crystal, system, method, remark, result
SiHF3* → SiF3* + H* on the Si-terminated C54-TiSi2(111) surface, -, harmonic transition-state theory on RPBE//rev-vdW-DF2, a pose with a barely broken bond is lower; DFT didn't follow the whole path, decadic logarithm of the forward rate coefficient in s⁻¹ at 200 °C 5.2; decadic logarithm of the forward rate coefficient in s⁻¹ at 300 °C 6.2; decadic logarithm of the forward rate coefficient in s⁻¹ at 400 °C 6.9
clean (110) surface of molybdenum, "reaction Mo(CO)6 → Mo(CO)5* + CO* at a full inhibitor layer of butylamine (bound by BuNH2 → C4H10N* + ½ H2; 5.9 per nm²), supercell area 1.54 nm², p_gas = 10 Pa", transition-state theory on rev-vdW-DF2//r2SCAN+rVV10, "not checked against measurements; from a constrained structure, not a true saddle; the inhibitors move aside, over an unknown barrier; the top may be a constrained point on the way into the layer; with estimated vibrations", "Arrhenius activation energy E_a with the adsorbed state as initial state, T = 250 °C 3.56 eV; log10(k/s⁻¹) from the adsorbed state at 250 °C -24.9; log10 of the reaction probability at 250 °C -39.5"